Calculated properties

amorphous indium gallium oxide with an atomic In:Ga ratio of 1:2, Ga atom (bonded to 4 O; 2.95 Å from the defect) at an O vacancy holding two H (charge +2; as one H on metal and a hydroxyl; the missing O was bonded to 3 Ga; nearest metals Ga at 1.8 Å, Ga at 2.3 Å, Ga at 2.7 Å, Ga at 3.0 Å and Ga at 3.0 Å) by r2SCAN meta-GGA (remark: not checked against measurements; a learned potential made the glass; without the cell's charged background, about 0.2 eV higher per unit of positive charge; with the core hole its sign may differ) => Ga 1s XPS binding energy shift (initial-state approximation) referenced to the mean of all Ga sites in the defect-free film 0.03 eV, Ga 1s binding energy shift in the initial-state approximation, relative to the same atom without the defect 0.11 eV
N on O's site near the interface of amorphous SiO2 on amorphous InGaZnO4 (model 2), 3.5 Å into the amorphous InGaZnO4 from interface 2 by r2SCAN meta-GGA (remark: one site in one model; shallow levels aren't counted; a charge that is stable in HSE06 wasn't tried in r2SCAN) => equilibrium charge state for EF = E_VBM of a-InGaZnO₄ 0.00 e, equilibrium defect charge in the n-type limit, EF = EC of amorphous InGaZnO₄ -1 e
an extra F atom in amorphous TaC, mean over cells, no tunneling by RPBE + harmonic transition-state theory on rescaled r2SCAN geometries and vibrations (remark: not checked against measurements; a site's energy may be too low, if the glass itself settled; a most stable site has a host atom moved to another place, and a lower one may have been missed; an unconverged hop may be higher; leaves out a cell with no converged saddle; for H in metallic glasses such barriers are mostly above the measured ones; a learned potential made the glass; may be off by several orders of magnitude) => log₁₀(D/m² s⁻¹) at 25 °C -59.8, log₁₀(D/m² s⁻¹) at 100 °C -49.2, log₁₀(D/m² s⁻¹) at 400 °C -30.3
amorphous phase of In-Ga-Zn-O with 3:1:2 cation stoichiometry, O atom (bonded to 3 In and 1 Zn; 2.79 Å from the defect) at an O vacancy holding two H (charge 0; as two H on metals; the missing O was bonded to 4 In; nearest metals In at 2.1 Å, In at 2.2 Å, In at 2.5 Å, In at 2.5 Å and Ga at 3.6 Å) by LAK on r2SCAN geometries (remark: such values missed their lab check; a learned potential made the glass) => C_Q(¹⁷O) 3.22 MHz
wet-etch step in which H₃PO₄ in water breaks the W-O bond of the WO₃ cluster model WO₂(OH)-OWO₂OH, 6 additional explicit waters, etchant concentration 1 mol/L, via initial coordination of the entering group to the metal by ωB97M-V/SMD//B3LYP-D4 (remark: this method missed its lab check; the vibrations don't confirm a saddle; the metal has fewer neighbors than in many solids, so may react far more easily than its film; the metal may hold too few waters; ωB97M-V's barriers on metals are below measured ones; forms with a further bridge, which can be much lower, were left out) => in vacuo electronic energy contribution to the free energy of activation at 25 °C 138.7 kJ mol⁻¹, implicit-solvent correction to the activation free energy at 25 °C -100.6 kJ mol⁻¹, ΔZPE term of the free-energy barrier ΔG‡ at 25 °C -0.5 kJ mol⁻¹, thermal enthalpy contribution to the Gibbs free energy of activation at 25 °C -2.0 kJ mol⁻¹, entropy correction (-TΔS) to the Gibbs activation energy at 25 °C 3.5 kJ mol⁻¹
monoclinic ZrO2 (space group P21/c), Ta on Zr's site next to a vacancy of O, charge 0, spin 1/2, on the O site with 4 Zr at a mean 2.21 Å, about C1 symmetry, nucleus: O with 4 Zr at 2.11 to 2.34 Å, 3.89 Å from the atom with the most spin by r2SCAN on HSE06 geometries (remark: in a test radical the isotropic part was over 25% off the all-electron value) => isotropic ¹⁷O hyperfine constant A_iso -4.11 MHz, ¹⁷O dipolar hyperfine coupling T (A∥ = a_iso + 2T) -2.28 MHz
OH/H-terminated Ge(100)-(2×1) (one of each per dimer, all OH on the same side of the dimer row), Cl atom (in Cl2HSi; bonded to Si; one of 2 alike) of reacted SiH2Cl2 (split into Cl2H2OSi (with OH from the slab, with no bond to the surface) and H (on Ge)), θ = 0.78 nm⁻² by PBEsol ΔSCF on r2SCAN+rVV10 geometries (remark: not checked against measurements; other products may be lower) => EB(Cl 2p3/2) − EB(Cl 2p3/2, Cl bonded to Si in SiH₂Cl₂ gas) -1.60 eV
3-atom manganese cluster supported on bare β-Si₃N₄(0001), lowest-energy structure found, unreacted with the surface by DFT (PBEsol) (remark: the same calculation in r2SCAN+rVV10 missed its lab check; an atom lies within the surface; a cluster changed between flat and heaped in this method; the surface is metastable, as it has a lower form) => Eb/n relative to isolated adatoms (positive = attractive) -0.41 eV, energy required to detach a single atom from the cluster onto the bare surface as an isolated adatom -0.38 eV, average energy per atom needed to remove all atoms of the cluster from the surface to vacuum as free atoms 4.38 eV
an O vacancy with added F near the interface of amorphous Al2O3 on SnO(001), 2.7 Å into the SnO from interface 1 by HISS (remark: one site in one model; includes a wider rearrangement of the stack; a lower state of another sort isn't counted; not checked against measurements) => binding energy (BE) relative to gas-phase atomic F (EF − E_VBM = 0 in SnO, positive means bound) 3.03 eV, F binding energy Eb (free-atom reference, positive if bound, EF at SnO midgap) 3.23 eV, F removal energy referenced to the free atom at EF = Ev + Eg of SnO (positive if bound) 3.43 eV
amorphous gallium zinc oxide with an atomic Ga:Zn ratio of 2:1, Ga atom (neighbours O at 1.84, 1.89 and 2.14 Å; H at 1.80 Å; nearest metal Zn at 2.70 Å; 1.8 Å from the defect) with the most spin in its sphere at an O vacancy holding one H (charge 0; as H on metal; the missing O was bonded to 2 Ga and 1 Zn; nearest metals Ga at 1.8 Å, Zn at 2.0 Å, Ga at 2.4 Å, Ga at 2.6 Å and Zn at 3.2 Å) by HSE06 on r2SCAN geometries (remark: not checked against measurements; a learned potential made the glass; it may ionize in a larger cell; this method's Ga and In couplings were 30 to 70% too small in two measured radicals; the isotropic part lacks core polarization; this form is never the stable one in HSE06) => ⁶⁹Ga isotropic hyperfine coupling constant 2490 MHz, principal ⁶⁹Ga hyperfine coupling constant of smallest magnitude 2419 MHz, intermediate-magnitude principal value of the ⁶⁹Ga hyperfine tensor 2427 MHz, largest-magnitude principal value of the ⁶⁹Ga hyperfine tensor 2624 MHz
T-phase (P42/nmc) ZrO₂ (101) film with 6 layers of metal ions and vacuum on both sides, surface co-doped with 1 La for Zr and 1 F for O per 45 Å² cell (outermost cation layer), clean, cell for indices 3.6 × 3.6 × 5.2 Å by one-shot HSE06 on r2SCAN+rVV10 orbitals and geometries (remark: the same calculation in r2SCAN+rVV10 missed its lab check) => energy of segregation from the slab's innermost layers (negative when energetically favourable) -2.003 eV per La
ordered AlSb₀.₁₂₅As₀.₈₇₅ (space group F4̄3m), tungsten at an interstitial site, ordered alloy by HSE06 hybrid DFT (remark: a lower state may be missing; this method missed its lab check on levels) => zero-phonon energy for hole capture at a centre of charge 0 1.02 eV, lattice relaxation energy for hole capture by the 0 charge state 0.14 eV, mean phonon energy Eph for capture of a hole by the 0 charge state 39 meV, lower limit on the Huang–Rhys factor for hole capture by a center of charge 0 3.7, classical barrier ΔEb for non-radiative hole capture in the 0 charge state 1.33 eV, luminescence band maximum for radiative capture of a hole by the defect with charge 0 0.88 eV
amorphous phase of In-Ga-Zn-O with 3:2:1 cation stoichiometry, O atom (neighbours Ga at 1.85 Å (which has 3 O), Ga at 1.92 Å (4 O), Zn at 2.48 Å (5 O), In at 2.49 Å (6 O); 2.53 Å from the defect) at an O vacancy with one H 3.4 Å away (charge 0; as H on metal; the missing O was bonded to 2 In and 2 Ga; the metals nearest to the vacant site are Ga at 1.9 Å, In at 2.0 Å, Zn at 2.2 Å, Ga at 2.9 Å and Zn at 3.7 Å) by HSE06 on r2SCAN geometries (remark: not checked against measurements; a learned potential made the glass; this form is never the stable one in HSE06) => ¹⁷O a_iso -46.2 MHz, principal ¹⁷O hyperfine coupling constant of smallest magnitude -34.8 MHz, principal ¹⁷O hyperfine coupling constant of intermediate magnitude -35.2 MHz, oxygen-17 principal hyperfine parameter A of largest magnitude -68.7 MHz
amorphous indium zinc oxide with an atomic In:Zn ratio of 5:1, O atom (bonded to 2 In and 1 Zn; 3.82 Å from the defect) at an O vacancy holding one H (charge -1; as H on metal; the missing O was bonded to 4 In; nearest metals In at 2.0 Å, In at 2.2 Å, In at 2.3 Å, In at 2.4 Å and Zn at 3.3 Å) by r2SCAN meta-GGA (remark: such values missed their lab check; a learned potential made the glass; it may ionize in a larger cell; metals trap two of the electrons, and in HSE06 such forms are almost never as stable as charge +1) => C_Q(¹⁷O) 4.49 MHz, η (EFG) 0.52
atomic I adsorbate on Al-terminated Al₃Ta(110) with a preadsorbed Al density of 17.2 per nm², 1.4 nm² of surface per periodic cell by RPBE//rev-vdW-DF2 (remark: the same calculation in rev-vdW-DF2 missed its lab check on clean surfaces) => energy of adsorption (negative = exothermic) -2.23 eV, weakening of adsorption relative to the clean surface (positive if weaker) 0.26 eV
amorphous InGaZnO4 with 6.9 OH per nm², gain peak (mostly the O-H stretch of hydrogen-bonded OH bonded to Ga and In; the lower in wavenumber of 2 such) in the infrared difference spectrum (after less before, reacting groups only, field normal to the surface, 20 cm-1 line width) of the step O-H* + MoO2Cl2 → O-MoO2Cl* + HCl, 1.2 nm² cell by r2SCAN+rVV10 (remark: not checked against measurements; one small patch, and a learned potential made the glass; the product may have lower forms) => per-cell gain in infrared absorption intensity, given as that of one equally tall line 17 km/mol